Simulation summary

Sc3Ru2Ga (P4/mmm) by hybrid DFT (HSE06) => incompressibility 126 GPa
NaTi5Se8 (C2/m), neutral Na interstitial, 28-atom cell by HSE12s => density of states within about 0.4 eV of the Fermi energy 0.413 states/eV per atom